Calculated properties

At the rev-vdW-DF2 level, solid Zn(C10H23B2N2)2 (C10H23B2N2 has SMILES CB1[C-](C)B(C)N(C(C)C)N1C(C)C) (molecular crystal, space group P-1, 3 formula units per primitive cell, an ordered model of a disordered crystal) shows an average Zn-B bond distance of 2.425 angstrom, an average Zn-C bond distance of 2.017 angstrom, a smallest intermolecular B–H separation of 2.74 angstrom, a smallest intermolecular C–H separation of 2.66 angstrom and a smallest intermolecular C–B separation of 3.40 angstrom.